When amorphous Si51Ca49 oxynitride with 17% N is calculated with DFT-r2SCAN (remark: a learned potential made the glass), the static dielectric constant is 10.3. When amorphous Ge₂₂Si₆Te₄₃.₉Se₂₈.₁ is calculated with DFT-HSE06 (remark: a learned potential made the glass), the calculated gap without tail states is 1.64 eV. When amorphous 88.3SnO₂–11.7Ga₂O₃ (mol%) is calculated with r2SCAN with HSE06's shift (remark: a learned potential made the glass), the calculated Tauc gap is 2.21 eV and the refractive index at 633 nm is 2.066. We ran DFT-r2SCAN on amorphous In68Al32 oxide (remark: a learned potential made the glass) and found that its static dielectric constant is 13.5. We ran DFT-r2SCAN on amorphous Si50Ca32Y18 oxynitride with 47% N (remark: a learned potential made the glass) and found that its static dielectric constant is 11.5. We ran DFT-r2SCAN on amorphous 59.5MgO–40.5SiO₂ (mol%) (remark: a learned potential made the glass) and found that its formation energy is -2.928 eV/atom. We ran r2SCAN+rVV10 on amorphous Al59Sr22Si19 oxide (remark: a learned potential made the glass) and found that its density is 3.213 g/cm³, its Young's modulus is 88.1 GPa, its mean coordination of the cations is 4.72, its mean bond length is 2.014 Å and its formation energy is -3.21 eV/atom. We ran DFT-r2SCAN on amorphous Ge₂₅Si₉Se₆₆ (remark: a learned potential made the glass) and found that its static dielectric constant is 7.31. We ran DFT-r2SCAN on amorphous 25La₂O₃–42.5SiO₂–32.5HfO₂ (mol%) (remark: a learned potential made the glass) and found that its static dielectric constant is 15.0. When amorphous 50ZnO–30SiO₂–20WO₃ (mol%) is calculated with r2SCAN with HSE06's shift (remark: a learned potential made the glass), the calculated Tauc gap is 4.43 eV and the refractive index at 633 nm is 1.779. When amorphous Al₀.₅₃Mg₀.₄₇O₁.₁₃₇N₀.₀₈₆ is calculated with r2SCAN with HSE06's shift (remark: a learned potential made the glass), the calculated Tauc gap is 4.32 eV and the refractive index at 633 nm is 1.694. We ran r2SCAN with HSE06's shift on amorphous 47.1La₂O₃–29.4SiO₂–23.5HfO₂ (mol%) (remark: a learned potential made the glass) and found that its calculated Tauc gap is 5.56 eV and its refractive index at 633 nm is 1.975. When amorphous C₅₈H₃₁Si₁₁ (2.476 g/cc) is calculated with r2SCAN+rVV10 (remark: a learned potential made the glass), the Young's modulus is 241 GPa, the mean coordination is 3.70, the mean bond length is 1.653 Å, the formation energy is 0.306 eV/atom and the pressure is 15 GPa. When amorphous Ga₁₇Ge₁₄Se₅₇Te₁₂ is calculated with r2SCAN+rVV10 (remark: a learned potential made the glass), the density is 4.610 g/cm³, the Young's modulus is 21.1 GPa, the mean coordination is 2.79, the mean bond length is 2.446 Å and the formation energy is -0.300 eV/atom. We ran r2SCAN+rVV10 on amorphous Si₅₃N₃₉O₈ (2.537 g/cc) (remark: a learned potential made the glass) and found that its Young's modulus is 160 GPa, its mean bond length is 1.891 Å, its formation energy is -0.945 eV/atom and its pressure is -5.7 GPa. When amorphous 58SnO₂–30MgO–12ZnO (mol%) is calculated with r2SCAN with HSE06's shift (remark: a learned potential made the glass), the refractive index at 633 nm is 1.967. When amorphous Ge34Se50Te16 is calculated with DFT-r2SCAN (remark: a learned potential made the glass), the static dielectric constant is 13.7. When amorphous Si₆₁C₂₀N₁₉ (2.745 g/cc) is calculated with r2SCAN+rVV10 (remark: a learned potential made the glass), the Young's modulus is 214 GPa, the mean bond length is 2.000 Å, the formation energy is -0.156 eV/atom and the pressure is -3.8 GPa. When amorphous 68.4SiO₂–19.7Al₂O₃–11.8Y₂O₃ (mol%) is calculated with DFT-r2SCAN (remark: a learned potential made the glass), the static dielectric constant is 8.11. We ran r2SCAN+rVV10 on amorphous In60Ga40 oxide (remark: a learned potential made the glass) and found that its density is 6.334 g/cm³, its Young's modulus is 116 GPa, its mean coordination of the cations is 5.26, its mean bond length is 2.065 Å and its formation energy is -1.87 eV/atom. When amorphous Al₀.₃₅Si₀.₂₈Zr₀.₁₉Y₀.₁₈O₁.₄₈₇N₀.₁₆₅ is calculated with r2SCAN+rVV10 (remark: a learned potential made the glass), the density is 3.879 g/cm³, the Young's modulus is 110 GPa, the mean coordination of the cations is 5.04, the mean bond length is 1.973 Å and the formation energy is -3.13 eV/atom. We ran r2SCAN with HSE06's shift on amorphous Sb₄₀Se₃₉S₂₁ (remark: a learned potential made the glass) and found that its refractive index at 1550 nm is 3.144. We ran r2SCAN with HSE06's shift on amorphous Ge₃₅Si₁₆Te₄₉ (remark: a learned potential made the glass) and found that its refractive index at 1550 nm is 4.276. When amorphous 48ZrO₂–22SiO₂–18TiO₂–12HfO₂ (mol%) is calculated with r2SCAN+rVV10 (remark: a learned potential made the glass), the density is 4.994 g/cm³, the Young's modulus is 126 GPa, the mean coordination of the cations is 5.74, the mean bond length is 2.019 Å and the formation energy is -3.44 eV/atom.